Q: What does transition-state theory on r2SCAN+rVV10 give for one H2O molecule in hydrogenated amorphous silicon carbonitride (SiCN:H) with 39% H (modelled as Si36N22C28H54) (remark: not checked against measurements; the glass is a bond-switching model; for the intact gas, which may also react with the glass; uncertain by an order of magnitude or more; a real film may be far more permeable)?
A: The log10 P (P in mol m⁻¹ s⁻¹ Pa⁻¹, dilute gas, 200 °C, median of 5 cells) is -15.6 and the log10 P (P in mol m⁻¹ s⁻¹ Pa⁻¹, dilute gas, 400 °C, median of 5 cells) is -15.3.

Q: What does r2SCAN+rVV10 give for adsorbed MoF6 on rutile TiO2(110) after chlorination to 2.6 terminal plus 2.6 bridging Cl per nm² (coverage 0.87 per nm², intact)?
A: The surface deformation energy is 0.08 eV, the energy cost of distorting the adsorbate from its free geometry to its adsorbed geometry is 0.11 eV, the interaction energy of adsorbate and substrate frozen in their adsorbed geometries is -1.05 eV and the E_ads,nl (nonlocal dispersion part of the adsorption energy) is -0.45 eV.

Task: estimate the ωB97M-V//ωB97X-D3(BJ) result for gaseous (CH3)2COH (remark: not checked against measurements).
Answer: IE_ad 6.04 eV

Q: What does HSE06 + transition-state theory with a kT/h prefactor give for a Ga dangling bond (backed by two As and one O) near the interface of Al2O3 on cation-terminated In0.5Ga0.5As(001) (0.5 Å into the In0.5Ga0.5As from interface 2, the lower cation-terminated (001) face of In0.5Ga0.5As against Al2O3, total charge 0, reaction: Ga-H + HF → Ga-F + H2) (remark: one path at one site in one model; not checked against measurements)?
A: The common logarithm of the zero-point-corrected back-reaction rate in s⁻¹ at 125 °C is 2.3 and the common logarithm of the zero-point-corrected back-reaction rate in s⁻¹ at 400 °C is 6.9.

Q: What does rev-vdW-DF2 give for gaseous C4H16B2N2 (SMILES C[N+]1(C)[BH2-][N+](C)(C)[BH2-]1) (from the crystal with space group P-1, 1 formula unit per primitive cell)?
A: The total dipole moment is 0.52 D, the lowest harmonic frequency is 58 cm^-1 and the mean r(B–N) is 1.609 angstrom.

Q: What does transition-state theory on HSE06//r2SCAN+rVV10 with r2SCAN+rVV10's prefactor give for a single Ni atom adsorbed on clean GaN(10-10) (remark: the same calculation in r2SCAN+rVV10 missed its lab check on barriers; functionals disagree on its spin)?
A: The per-path rate constant for hopping in the direction with the second-lowest barrier at 25 °C is 9.7e-11 s⁻¹, the per-path rate constant for hopping in the direction with the second-lowest barrier at 100 °C is 3.5e-06 s⁻¹, the per-path rate constant for hopping in the direction with the second-lowest barrier at 250 °C is 0.56 s⁻¹ and the per-path rate constant for hopping in the direction with the second-lowest barrier at 400 °C is 430 s⁻¹.

Task: estimate the r2SCAN+rVV10 result for H2 adsorbed on α-cristobalite SiO2(101) with 4.9 Si-CH3 per nm² (coverage 0.61 per nm², intact).
Answer: closest nonbonded contact between adsorbate H and surface O 2.66 angstrom and largest H-H bond length change upon adsorption 0.003 angstrom

Task: estimate the ωB97M-V/SMD//B3LYP-D4 result for the first transition state in the aqueous cleavage of the Si-N bond of Si(NHSiH3)F2-NHSiH3 (a cluster model of silicon nitride) by HF with H3O⁺ (3 further explicit waters, etchant at 1 mol/L, its parts already together, associative path; at this point: Si-F forms and H transfer) (remark: a structure keeps a stray imaginary mode).
Answer: Si-N WBO (bond to leaving group) 0.74, IAO charge on the central Si atom 1.93 e, leaving-nitrogen IAO charge -1.17 e and Wiberg bond index of the forming Si–F bond 0.14

Task: estimate the RPBE//rev-vdW-DF2 result for bond cleavage in N2H4* to yield NH2NH* and H* on Ru(0001) with an acetylacetonate adlayer of 1.9 ligands nm⁻² (1.59 nm² cell, acac: acetylacetonate) (remark: not checked against measurements).
Answer: reaction energy for separately adsorbed reactants and products 0.33 eV

Q: What does rev-vdW-DF2 give for adsorbed SiI3OH on Si-terminated Mo3Si(110)?
A: The change in zero-point energy upon adsorption is 0 eV, the sum of net atomic Bader charges over the adsorbate is -0.56 e, the ΔΦ_ads at an area of 1.35 nm² per adsorbate is -0.07 eV and the harmonic ν_max of the adsorbate is 3684 cm^-1.

Q: What does DFT-LDA give for polar orthorhombic (Pca21) ZrO2 with Gd on 12.5% of the cation sites, Ge on 6.25% of the cation sites and compensating vacancies on 3.12% of the O sites (stress-free, one quasi-random Zr26Gd4Ge2O62 cell, single domain, axis 1 the long one and 3 along the polarization as counted from fluorite) (remark: not checked against measurements; the polar phase is strongly distorted)?
A: The d31 piezoelectric coefficient is 4.1 pm/V, the d32 piezoelectric coefficient is -1.9 pm/V, the d15 piezoelectric coefficient is 3.7 pm/V and the d24 piezoelectric coefficient is 12.6 pm/V.

Q: What does LAK with a full core hole on r2SCAN geometries give for an O atom (neighbours In at 2.06 Å (which has 4 O), In at 2.21 Å (4 O), In at 2.24 Å (5 O); 2.84 Å from the defect) at an O vacancy (charge 0; the missing O was bonded to 3 In; nearest metals In at 1.7 Å, In at 2.0 Å, In at 2.6 Å, In at 3.8 Å and In at 3.8 Å) in amorphous In2O3 (a-In2O3) (1 eV broadening, energy scale calibrated to ZnO's measured peak) (remark: such values missed their lab check; a learned potential made the glass; it may ionize in a larger cell)?
A: The O K-edge absorption threshold (taken at a cross-section of 0.25 Mb) is 530.27 eV, the O K-edge absorption centroid position in the 528–548 eV window is 538.08 eV, the O K-edge XANES peak energy (peak 1 of 6) is 531.6 eV, the O K-edge NEXAFS peak energy (2nd peak out of 6) is 535.3 eV, the O K-edge photoabsorption peak location (no. 3 of 6) is 536.9 eV and the O K-edge XANES peak energy (peak 4 of 6) is 539.7 eV.

Task: estimate the one-shot HSE06 on r2SCAN+rVV10 orbitals and geometries result for a freestanding HfO2 membrane with (110) faces and 4 cation layers, derived from the centrosymmetric Pbcn polymorph (indexed on a 4.9 × 5.7 × 5.2 Å cell, with 2 H2O taken up on each face per 39 Å² cell) (remark: not checked against measurements; sensitive to the arrangement of H; the k-mesh can miss a band edge).
Answer: average bulk-based EA of the two surfaces 1.54 eV

Task: estimate the ωB97M-V//ωB97X-D3(BJ) result for the gas-phase reaction Si(CH3)3(OCH3) + SiH(OSiH3)3 → SiH(CH3)3 + Si(OCH3)(OSiH3)3 (second reactant: a molecular model of a hydride; surface modeled: silica) (remark: not checked against measurements).
Answer: enthalpy change from reactants to products at 298 K -13.8 kJ mol⁻¹, molar Gibbs energy change on reaction at 100 °C and a pressure of 1 bar -15.6 kJ mol⁻¹, molar Gibbs energy change on reaction at 200 °C and a pressure of 1 bar -15.6 kJ mol⁻¹, molar Gibbs energy change on reaction at 300 °C and a pressure of 1 bar -15.5 kJ mol⁻¹ and molar Gibbs energy change on reaction at 400 °C and a pressure of 1 bar -15.4 kJ mol⁻¹

Q: What does PBEsol on rescaled r2SCAN geometries give for an isolated [100] wire in vacuum, 1.21 nm in diameter, of NiSi2 [Fm-3m] (48 atoms per repeat, as Ni16Si32, 300 K, current along the wire) (remark: not checked against measurements)?
A: The ballistic conductance is 7.54 G₀, the conductance per unit cross-section in the ballistic limit is 0.502 ×10¹⁵ S/m², the area-normalized ballistic conductance relative to bulk is 0.910 and the (σ/τ)/(σ/τ)_bulk at equal constant τ is 0.525.

Q: What does scalar-relativistic CCSD(T) give for a neutral K atom interacting with a neutral Ag atom in vacuum (lowest electronic state found, relative to the separate atoms) (remark: not checked against measurements)?
A: The pair potential V(r) at r = 1.3 Å is 36.56 eV, the pair potential V(r) at r = 1.4 Å is 24.36 eV, the pair potential V(r) at r = 1.5 Å is 16.17 eV, the pair potential V(r) at r = 1.6 Å is 10.66 eV, the pair potential V(r) at r = 1.8 Å is 4.423 eV and the pair potential V(r) at r = 2 Å is 1.432 eV.